Computed values

SnGa4Te7 in Pmn21 / r2SCAN+rVV10 / volume 33 Å³ per atom
TaGdSr2O6 in C2/m / r²SCAN / volume 14 Å³ per atom
Fe3Pd4 in C2/m / r²SCAN / volume 14 Å³ per atom
Ir3S8 in R-3 / r²SCAN / volume 17 Å³ per atom